Crystal	Symmetry	Theory	Result
RbBiMgTe3	P21/m	r2SCAN+rVV10	number of electrons in occupied 4p states per Rb atom 6.0; occupied Rb 4p band centre relative to the VBM -10.95 eV; number of electrons in occupied 6s states per Bi atom 2.0; occupied Bi 6s band centre relative to the VBM -10.22 eV; number of electrons in occupied 6p states per Bi atom 2.5; number of electrons in occupied 5s states per Te atom 1.9
CaMn<sub>2</sub>SbO<sub>4</sub>	C2/c	r2SCAN+U	number of electrons in occupied 3d states per Mn atom 5.2; manganese 3d band centre (filled states only, Fermi level at zero) -4.36 eV; number of electrons in occupied 5s states per Sb atom 1.7; antimony 5s band centre (filled states only, Fermi level at zero) -8.61 eV; number of electrons in occupied 5p states per Sb atom 2.1; antimony 5p band centre (filled states only, Fermi level at zero) -4.73 eV
CoPt<sub>12</sub>Ga<sub>3</sub>	P4/mmm	r2SCAN meta-GGA	number of electrons in occupied 3d states per Co atom 7.5; cobalt 3d band centre (filled states only, Fermi level at zero) -3.02 eV; number of electrons in occupied 5d states per Pt atom 8.9; platinum 5d band centre (filled states only, Fermi level at zero) -3.51 eV; number of electrons in occupied 4s states per Ga atom 1.3; gallium 4s band centre (filled states only, Fermi level at zero) -6.86 eV
HfNiAuAl	P-3m1	r2SCAN meta-GGA	number of electrons in occupied 3p states per Al atom 2.6; aluminum 3p band centre (filled states only, Fermi level at zero) -3.54 eV